ScGaN2 (R-3m), O substituting for N, 1 in 14 | PBE | energy of substitution -2.1 eV
ScInAlN<sub>3</sub> (#156), S atom occupying a N lattice site (next to 3 Al and 3 Sc), 1/12 substitution | LDA | energy of substitution 2.5 eV
TiSn<sub>2</sub>S<sub>6</sub> (#164), Sb atom occupying a Ti lattice site, 1/4 substitution | PBE+D3(BJ) | energy of substitution 3.1 eV
thallium tetrafluoroaluminate (#140), Si atom occupying an Al lattice site, 1/4 substitution | SevenNet-l3i5 (machine-learned potential) | energy of substitution 2.9 eV
Al2AsSb (P1), Si substituting for As (site 3 of 3), 1 in 6 | PBE | energy of substitution 1.6 eV
Co<sub>2</sub>NiSi<sub>6</sub> (#164), Al atom occupying a Ni lattice site, 1/4 substitution | PBE (remark: doubtful: it includes the strain energy of another functional's geometry) | energy of substitution 2.7 eV
CaB<sub>3</sub>C<sub>3</sub> (#160), Ce atom occupying a Ca lattice site, 1/4 substitution | PBEsol | energy of substitution -1.0 eV
AlB2-type niobium diboride, Zr atom occupying a Nb lattice site, 1/8 substitution | r²SCAN | energy of substitution -0.9 eV
LiOH (P4/nmm), Mn substituting for Li, under -1% of biaxial strain in the (001) plane, 1 in 8 | SCAN (remark: doubtful: it includes the strain energy of another functional's geometry) | energy of substitution 3.7 eV
In<sub>3</sub>As<sub>2</sub>Sb (#156), Ge atom occupying a Sb lattice site, 1/4 substitution | PBE (remark: doubtful: it includes the strain energy of another functional's geometry) | energy of substitution 0.6 eV
Cd<sub>3</sub>HgS<sub>2</sub>Se<sub>2</sub> (#25), As atom occupying a Se lattice site (next to 2 Cd and 2 Hg), 1/8 substitution | PET-MAD-S 1.6 (machine-learned potential) | energy of substitution 1.5 eV
Zr<sub>5</sub>Al<sub>2</sub>C<sub>3</sub> (#12), N atom occupying a C lattice site (site 2 of 2), 1/9 substitution | PBEsol | energy of substitution -2.1 eV